Calculated properties

Within LAK on r²SCAN geometries, an O atom (bonded to 1 In and 3 Zn; 2.82 Å from the defect) at an O vacancy holding one H (charge +1; as H on metal; the missing O was bonded to 3 In; nearest metals In at 2.0 Å, In at 2.0 Å, In at 2.2 Å, Zn at 3.3 Å and In at 3.6 Å) in amorphous In-Zn oxide (In:Zn = 5:1) (remark: such values missed their lab check; a learned potential made the glass) is found to have a NQCC C_Q for ¹⁷O of -2.24 MHz. An O atom (bonded to 1 Ga and 3 Zn at 1.85 to 2.29 Å) in amorphous Ga-Zn oxide (Ga:Zn = 1:1) (defect-free, quenched sample 5) was studied in LAK on r²SCAN geometries (remark: such values missed their lab check; a learned potential made the glass), where its NQCC C_Q for ¹⁷O equals -3.20 MHz. An O atom (bonded to 4 In; 3.14 Å from the defect) at an O vacancy holding two H (charge +2; as one H on metal and a hydroxyl; the missing O was bonded to 1 In and 2 Zn; nearest metals Zn at 1.9 Å, Zn at 2.0 Å, In at 2.1 Å, In at 3.3 Å and Ga at 3.4 Å) in non-crystalline In–Ga–Zn oxide with [In]:[Ga]:[Zn] = 3:1:2 was studied in HSE06 on r²SCAN geometries (remark: such values missed their lab check; a learned potential made the glass), where its NQCC C_Q for ¹⁷O equals 2.71 MHz. Within LAK on r²SCAN geometries, an O atom (bonded to 4 Zn; 2.93 Å from the defect) at an O vacancy (charge +2; the missing O was bonded to 1 Ga and 3 Zn; nearest metals Zn at 2.3 Å, Zn at 2.4 Å, Zn at 2.7 Å, Ga at 3.0 Å and Ga at 3.5 Å) in amorphous Ga-Zn mixed oxide with a molar Ga-to-Zn ratio of 1:2 (remark: such values missed their lab check; a learned potential made the glass) is found to have a NQCC C_Q for ¹⁷O of 1.03 MHz. An O atom (bonded to 1 In, 1 Ga and 1 Zn; 3.84 Å from the defect) at interstitial H (charge -1; as H on metal; nearest metals Ga at 1.7 Å, In at 2.2 Å, Ga at 2.8 Å, Zn at 2.9 Å and In at 3.0 Å) in non-crystalline In–Ga–Zn oxide with [In]:[Ga]:[Zn] = 2:3:1 was studied in HSE06 on r²SCAN geometries (remark: such values missed their lab check; a learned potential made the glass; usually not the lowest form at this charge; includes a lasting rearrangement of the glass), where its NQCC C_Q for ¹⁷O equals 4.71 MHz. Within HSE06 on r²SCAN geometries, an O atom (bonded to 3 Ga; 3.89 Å from the defect) at interstitial H (charge -1; as a hydroxyl; nearest metals Zn at 2.5 Å, Ga at 2.5 Å, Ga at 2.5 Å, Ga at 2.6 Å and Ga at 2.8 Å) in amorphous Ga-Zn mixed oxide with a molar Ga-to-Zn ratio of 5:1 (remark: such values missed their lab check; a learned potential made the glass; metals trap two of the electrons; includes a lasting rearrangement of the glass) is found to have a NQCC C_Q for ¹⁷O of 6.12 MHz. Within LAK on r²SCAN geometries, an O atom (bonded to 1 In and 3 Zn; to 1 In and 4 Zn without the defect; 2.57 Å from the defect) at an O vacancy (charge +2; the missing O was bonded to 1 In and 4 Zn; nearest metals Zn at 2.0 Å, Zn at 2.1 Å, Zn at 2.3 Å, In at 2.4 Å and Zn at 3.0 Å) in amorphous In-Zn mixed oxide with a molar In-to-Zn ratio of 1:3 (remark: such values missed their lab check; a learned potential made the glass; includes a lasting rearrangement of the glass) is found to have a NQCC C_Q for ¹⁷O of -2.64 MHz. Within r2SCAN, an O atom (bonded to 2 In and 2 Zn; 3.26 Å from the defect) at an O vacancy holding two H (charge 0; as two H on metals; the missing O was bonded to 2 In and 1 Zn; nearest metals Zn at 1.8 Å, In at 1.9 Å, In at 2.4 Å, In at 3.1 Å and Zn at 3.6 Å) in amorphous In-Zn oxide (In:Zn = 1:2) (remark: such values missed their lab check; a learned potential made the glass) is found to have a NQCC C_Q for ¹⁷O of 1.20 MHz and a η_Q of 0.58. An O atom (bonded to 2 Ga and 1 Zn at 1.83 to 1.94 Å) (the higher in coupling of 2 such) in amorphous Ga-Zn mixed oxide with a molar Ga-to-Zn ratio of 2:1 (defect-free, quenched sample 3) was studied in r²SCAN with semicore states (remark: such values missed their lab check; a learned potential made the glass), where its NQCC C_Q for ¹⁷O equals 6.08 MHz. An O atom (bonded to 3 Ga; 2.88 Å from the defect) at an O vacancy holding one H (charge +1; as H on metal; the missing O was bonded to 3 Ga; nearest metals Ga at 1.7 Å, Ga at 2.1 Å, Ga at 2.2 Å, Ga at 3.4 Å and Ga at 3.6 Å) in amorphous In-Ga mixed oxide with a molar In-to-Ga ratio of 1:5 was studied in LAK on r²SCAN geometries (remark: such values missed their lab check; a learned potential made the glass; the structure isn't a minimum in HSE06), where its NQCC C_Q for ¹⁷O equals 6.58 MHz. Within r²SCAN with semicore states, an O atom (bonded to 1 In and 2 Ga at 1.84 to 2.08 Å) (the higher in coupling of 2 such) in non-crystalline In–Ga–Zn oxide with [In]:[Ga]:[Zn] = 1:4:1 (defect-free, quenched sample 6) (remark: such values missed their lab check; a learned potential made the glass) is found to have a NQCC C_Q for ¹⁷O of 6.55 MHz. Within r2SCAN, an O atom (bonded to 2 In and 1 Ga; 2.74 Å from the defect) at an O vacancy with one H 3.1 Å away (charge -1; as H on metal; the missing O was bonded to 1 Ga and 2 Zn; the metals nearest to the vacant site are Zn at 1.6 Å, Ga at 1.6 Å, Zn at 2.2 Å, Zn at 2.6 Å and In at 3.3 Å) in non-crystalline In–Ga–Zn oxide with [In]:[Ga]:[Zn] = 2:1:1 (remark: such values missed their lab check; a learned potential made the glass; the structure isn't a minimum in HSE06; it may ionize in a larger cell; metals trap two of the electrons, and in HSE06 such forms are almost never as stable as charge +1) is found to have a NQCC C_Q for ¹⁷O of 6.17 MHz and a η_Q of 0.36. Within HSE06 on r²SCAN geometries, an O atom (bonded to 2 In and 1 Zn; to 2 In and 2 Zn without the defect; 2.15 Å from the defect) at an O vacancy (charge +2; the missing O was bonded to 4 In; nearest metals In at 2.4 Å, In at 2.4 Å, In at 2.7 Å, In at 2.9 Å and Zn at 3.6 Å) in amorphous In-Zn oxide (In:Zn = 2:1) (remark: such values missed their lab check; a learned potential made the glass) is found to have a NQCC C_Q for ¹⁷O of 5.23 MHz. Within r2SCAN, an O atom (bonded to 4 In; to 2 In and 1 Ga without the defect; 2.11 Å from the defect) at an O vacancy with one H 3.9 Å away (charge -1; as H on metal; the missing O was bonded to 2 In and 1 Ga; the metals nearest to the vacant site are In at 1.6 Å, In at 2.0 Å, In at 2.9 Å, In at 3.5 Å and Ga at 3.5 Å) in reduced-density amorphous InGaZnO₄ (ρ = 5.24 g cm⁻³) (remark: such values missed their lab check; a learned potential made the glass; metals trap two of the electrons, and in HSE06 such forms are almost never as stable as charge +1) is found to have a NQCC C_Q for ¹⁷O of 2.72 MHz and a η_Q of 0.51. Within LAK on r²SCAN geometries, an O atom (bonded to 3 In and 1 Ga; to 3 In without the defect; 2.24 Å from the defect) at an O vacancy holding two H (charge +2; as one H on metal and a hydroxyl; the missing O was bonded to 1 In, 1 Ga and 1 Zn; nearest metals Zn at 1.9 Å, Ga at 1.9 Å, In at 2.3 Å, Ga at 3.3 Å and In at 3.7 Å) in amorphous In-Ga-Zn oxide (In:Ga:Zn = 3:2:1) (remark: such values missed their lab check; a learned potential made the glass) is found to have a NQCC C_Q for ¹⁷O of -1.68 MHz. An O atom (bonded to 2 In and 2 Zn; 3.95 Å from the defect) at interstitial H (charge -1; as a hydroxyl; nearest metals Zn at 2.3 Å, Zn at 2.4 Å, In at 2.4 Å, Zn at 2.5 Å and Ga at 3.3 Å) in non-crystalline In–Ga–Zn oxide with [In]:[Ga]:[Zn] = 2:1:2 was studied in r2SCAN (remark: such values missed their lab check; a learned potential made the glass; it may ionize in a larger cell; metals trap two of the electrons, and in HSE06 such forms are almost never as stable as charge +1), where its NQCC C_Q for ¹⁷O equals -1.68 MHz and its η_Q equals 0.56.